DFT results

harmonic transition-state theory on r2SCAN+rVV10//rev-vdW-DF2 gives CH₃C(O)₂CHC(CH₃)O* + O* → CH₃C(O)₂CHC(CH₂)O* + OH* on Mo(111) (remark: the same calculation in rev-vdW-DF2 missed its lab check on barriers) a log10 of the forward rate constant in site⁻¹ s⁻¹ at 200 °C and unit coverages of 7.5, a log10 of the forward rate constant in site⁻¹ s⁻¹ at 300 °C and unit coverages of 8.4, a log10 of the forward rate constant in site⁻¹ s⁻¹ at 400 °C and unit coverages of 9.0 and a base-10 logarithm of the per-site reverse rate constant in s⁻¹ at 300 °C and unit coverages of 10.4.
rev-vdW-DF2//r2SCAN+rVV10 gives the reaction O-H* + Ru(EtCp)(NC4H4) → O-Ru(EtCp)* + pyrrole (Ru(EtCp)(NC4H4) = (ethylcyclopentadienyl)(pyrrolyl)ruthenium) at a full inhibitor layer of bis(dimethylamino)dimethylsilane (bound by SiMe2(NMe2)2 + H* → SiC4H12N* + C2H7N; 2.1 per nm²) on amorphous SiO₂ with 4.1 OH per 100 Å² of surface (1.45 nm² cell) (remark: not checked against measurements; one patch of a glass that a learned potential made; the slab has a lower form) a reaction energy from the separated reactants to the adsorbed products of 0.61 eV and an overall energy change of reaction from isolated reactants to isolated products of 1.33 eV.
HSE06-D3(BJ)//r2SCAN+rVV10 predicts that the reaction SiCl2(g) + Cl* → SiCl3* (insertion in a surface bond) at a surface Si atom on Cl/Si(001)-(2×1) with ε∥ = −3.0% (2.22 nm² cell) (remark: not checked against measurements) has a ΔE_ads before reaction (negative if bound) of -0.38 eV and an energy change on going from the separated reactants to the product of -1.51 eV.
r2SCAN+rVV10 predicts that a Mo atom (in ClMoO2; bonded to 2 O and Cl, and to O of the surface) of reacted MoO2Cl2 (split into ClMoO2 (on Ga and O) and Cl (on Zn)) on pristine am-InGaZnO₄ surface (coverage 0.86 per nm²) (remark: one small patch, and a learned potential made the glass; other products may be lower) has a d_min(Mo–O) of 1.67 Å, a longest Mo–O bond length of 1.78 Å, an internuclear distance of the molybdenum-chlorine bond of 2.23 Å, an interatomic distance of the Mo-O bond (adsorbate to substrate) of 1.78 Å and a Δz above the uppermost heavy atom of the adsorbate-free surface of 0.6 Å.
CCSD(T)//ωB97X-D3(BJ) predicts that the gas-phase DEA pathway from RhCl(PF₃) to the fragment anion PF₃⁻ and its neutral counterpart RhCl (remark: not checked against measurements; a ground state's spin is unsure) has a 0 K thermochemical threshold energy of 2.35 eV.
RPBE predicts that a Pt adatom on Ru(0001) (remark: the same calculation in r2SCAN+rVV10 missed its lab check on metal adatoms) has an E_ads (vs. isolated atom, negative = bound) of -4.638 eV.
r2SCAN on r2SCAN+rVV10 geometries gives a free-standing (011) film of 8 cation layers cut from polar orthorhombic (Pca21) HfO2 (polar axis c, with 1 NH3 taken up on each face per 37 Å² cell) (remark: not checked against measurements; includes the effect of the field from its faces' net charge; it may have no barrier to the lower form; rough, as the bare film leaves this phase; only metastable) an E_ads per NH₃ on the clean slab (negative if exothermic) of -0.453 eV.
ωB97M(2)//PBE0-D3(BJ) predicts that the gas-phase reaction Ir(EtCp)(cod) + H2 → IrH(cod) + EtCpH (cod: 1,5-cyclooctadiene) (remark: not checked against measurements) has a ΔH_298K for the reaction of 272.8 kJ/mol.
RPBE//rev-vdW-DF2 gives N(CH₃)₃ adlayer on the Al-terminated θ-CuAl₂(001) surface (1.46 nm² cell) (remark: not checked against measurements) an average adsorption energy per adsorbate at a coverage of 0.7 nm⁻² (negative if bound) of -0.21 eV, an average adsorption energy per adsorbate at a coverage of 1.4 nm⁻² (negative if bound) of -0.13 eV, an average adsorption energy per adsorbate at a coverage of 2.1 nm⁻² (negative if bound) of -0.03 eV and an average adsorption energy per adsorbate at a coverage of 2.7 nm⁻² (negative if bound) of 0.03 eV.
r2SCAN+rVV10 gives a freestanding Hf₀.₅Zr₀.₅O₂ membrane with (100) faces and 6 cation layers, derived from the centrosymmetric Pbcn polymorph (indexed on a 4.9 × 5.7 × 5.2 Å cell, Hf and Zr in alternate planes, with 1 H2O taken up on each face per 30 Å² cell) (remark: not checked against measurements; sensitive to the arrangement of H; the k-mesh can miss a band edge) an E_vac − E_CBM(bulk) averaged over both faces of 1.98 eV.
HSE06 hybrid DFT gives the point defect Ir(Ga) in wurtzite gallium nitride a ZPL of the conduction-band-to-defect transition (initial charge state +2) of 1.85 eV, a reorganisation energy λ for electron capture by a centre of charge +2 of 0.63 eV, a mean phonon energy ħω for electron capture at q = +2 of 80 meV, a lower limit on the Huang–Rhys factor for electron capture by a center of charge +2 of 7.9, a classical nonradiative multiphonon (NMP) barrier for electron capture in charge state +2 of 0.59 eV and a PL band maximum ħω_max for radiative capture of a CBM electron in charge state +2 of 1.22 eV.
r2SCAN molecular dynamics predicts that one impact of a neutral 25 eV He atom on clean W(100) surface (incident along the normal, on a line that passes 1.87 Å from W at the top and 1.94 Å from W at the top, slab at 0 K) (remark: one trajectory, not a mean) has a maximum depth reached by the incident He (zero at the highest slab atom, positive into the slab) of 0.56 Å, a distance of closest approach between the projectile and any W atom of 1.02 Å and a maximum recoil energy of any W target atom of 1.73 eV.
optB88-vdW//rev-vdW-DF2 gives scission of surface-bound CH₂CCH into surface-bound CH₂C and CH on the N/Ti termination of TiN(100) (remark: the same calculation in rev-vdW-DF2 missed its lab check) a reaction barrier measured from the adsorbed reactant of 2.11 eV.
r2SCAN+rVV10 gives the band of the bend of OH bonded to two Al (the 2nd highest in wavenumber of 3 such; one mode per cell) at the reacting site before the step O-H* + HfCl4 → O-HfCl3* + HCl on hydroxylated α-Al2O3(0001), with 15.3 bridging OH per nm² (1.4 nm² cell) (remark: not checked against measurements; less sure, as it couples to atoms that were held) an integrated IR absorption intensity per cell, polarised along the surface normal of 0.0 km/mol.
r2SCAN meta-GGA predicts that Cr segregant at the O-terminated Cu(111)/α-Al₂O₃(0001) coincidence interface (one solute atom per 0.72 nm², matched at 13:4 surface cells, rotated by 13.9°, Al2O3 strained by -4.2% and -4.2%) (remark: not checked against measurements; an idealized interface, with no sites tried inside the Al2O3; a lower, rearranged form isn't counted; the host has moments that may be an artifact; the conductor would break within itself first; the fracture surfaces are metastable; the bare oxygen-rich face may have a lower form) has a ΔE_seg (free surface) for a solute moving from a bulk Cu substitutional site onto the Cu fracture surface, negative if bound of -0.42 eV.
r2SCAN-D4//PBE0-D3(BJ) gives the gas-phase reaction Co(tmeda)Cl2 → CoCl2 + tmeda (tmeda: tetramethylethylenediamine) (remark: not checked against measurements) a ΔH_298K of reaction of 209.6 kJ/mol.
HSE06 on r2SCAN geometries gives an O atom (bonded to 3 In and 1 Ga; 2.86 Å from the defect) at an O vacancy holding one H (charge +1; as H on metal; the missing O was bonded to 2 In and 1 Ga; nearest metals Ga at 1.6 Å, In at 2.2 Å, In at 2.6 Å, In at 3.2 Å and In at 3.6 Å) in a-In–Ga–Zn–O with cation ratio In:Ga:Zn = 3:1:1 (remark: such values missed their lab check; a learned potential made the glass) a ¹⁷O NMR quadrupolar coupling parameter C_Q of -1.92 MHz.
CCSD(T)//ωB97X-D3(BJ) predicts that gaseous SnF(OH) (name: fluoro(hydroxo)tin) (remark: not checked against measurements) has an ionisation energy (vertical) of 10.74 eV, an adiabatic ionization energy (AIE) of 10.32 eV, an electron affinity at the fixed neutral geometry of 0.59 eV, an electron affinity E(optimized neutral) − E(optimized anion) of 0.76 eV and a vertical detachment energy of the anion of 0.89 eV.
DFT (PBEsol) predicts that migration of the Sb interstitial in hexagonal lanthana (space group P3̄m1) (path: the lowest for long-range travel within one plane, charge -1) (remark: not checked against measurements) has a migration energy of 0.20 eV, a ΔVm (> 0 if the migration barrier rises under compression) of 8.3 Å³, a strain derivative of the migration barrier for biaxial strain in the (001) plane (tensile positive) of 19 meV/%, a smallest signed change in migration barrier per unit tensile strain over all orientations, uniaxial stress along [100] of -8 meV/% and a max. dE_m/dε over orientations (uniaxial stress ∥ [100], tensile ε > 0) of 15 meV/%.
HSE06-D3//r2SCAN+rVV10 gives SiH2Cl2 adsorbed on bare bixbyite In2O3(111) (coverage 0.56 per nm², reacted: split into SiH2Cl (on O) and Cl (on In), 1 Si-Cl bond opened) (remark: not checked against measurements; other products may be lower) an adsorption energy with surface reaction, referenced to the gas-phase molecule (exothermic negative) of -3.18 eV.
a collision-limit estimate on ωB97M(2)//PBE0-D3(BJ) predicts that the gas-phase reaction SeMe(NEt2) → SeMe + NEt2 (remark: not checked against measurements) has an upper limit of log10 k∞ (k∞ in s⁻¹) at 200 °C of -3.7, an upper limit of log10 k∞ (k∞ in s⁻¹) at 300 °C of 0.3 and an upper limit of log10 k∞ (k∞ in s⁻¹) at 400 °C of 3.1.
HSE06 hybrid DFT predicts that N_O in amorphous Ga-Zn oxide (Ga:Zn = 1:2) (at an O site originally bonded to Ga at 1.86 Å, Ga at 1.87 Å, Zn at 2.00 Å, Fermi level at the conduction band minimum, against ½N2 and ½O2) (remark: a learned potential made the glass; not checked against measurements, and a related check on crystals missed; one site in one model) has an E_form, charge state +1 of 5.64 eV and an E_form, charge state -1 of 3.24 eV.
r2SCAN meta-GGA predicts that an O atom (bonded to 2 In and 2 Zn; 3.49 Å from the defect) at interstitial H (charge +1; as a hydroxyl; nearest metals Ga at 2.5 Å, In at 2.5 Å, In at 2.6 Å, Ga at 2.7 Å and In at 2.8 Å) in a-In–Ga–Zn–O with cation ratio In:Ga:Zn = 4:2:3 (remark: not checked against measurements; a learned potential made the glass; without the cell's charged background, about 0.2 eV higher per unit of positive charge; with the core hole its sign may differ) has an initial-state O 1s core-level shift (CLS) from the mean O binding energy in the defect-free film of 0.44 eV and an O 1s binding energy shift in the initial-state approximation, relative to the same atom without the defect of 0.27 eV.
r2SCAN+rVV10 predicts that a freestanding (010)-oriented antipolar Pbca ZrO₂ thin film with a thickness of 8 cation layers (indexed on a 10.1 × 5.3 × 5.1 Å cell, bare) (remark: not checked against measurements) has an effective coordination number in cation layer 1 from the surface, averaged over both faces of 5.2, an effective coordination number in cation layer 2 from the surface, averaged over both faces of 6.7, an effective coordination number in cation layer 3 from the surface, averaged over both faces of 6.9 and an effective coordination number in cation layer 4 from the surface, averaged over both faces of 6.8.